Computed values

formula & space group & method & result \\
\hline
Cu$_2$TiN$_2$ & #164 & SevenNet-0 (machine-learned potential) & G$_{VRH}$ 50.78 GPa; Young's modulus (Voigt–Reuss–Hill average) 137.3 GPa; elastic stiffness coefficient c$_{11}$ 262.2 GPa; elastic stiffness coefficient c$_{12}$ 147.7 GPa; elastic stiffness coefficient c$_{13}$ 110.2 GPa; elastic stiffness coefficient c$_{33}$ 178.4 GPa \\
Pb3GeSe4 & C2/m & rVV10 & G$_{VRH}$ 13.20 GPa; Young's modulus (Voigt–Reuss–Hill average) 34.03 GPa; maximum phonon frequency at Γ (simulation cell) 203.0 1/cm; total energy with respect to the Pm-ordered phase -2.865 meV atom⁻¹; Poisson's ratio ν$_H$ in the Hill approximation 0.289 \\